Calculated properties

Crystal	Space group	System	Functional	Mean nearest-neighbour distance [angstrom]	Separation of the film's two opposite outermost atomic planes [angstrom]	Minimum nearest-neighbour distance [angstrom]
Zr2CrZn	P4/mmm	(110) surface, 6.9 Å film	r2SCAN	2.805	4.801	2.733
(11-20)-oriented BiN2SnTi4 surface	P-6m2	8.0 Å thick	r2SCAN	2.244	7.723	1.975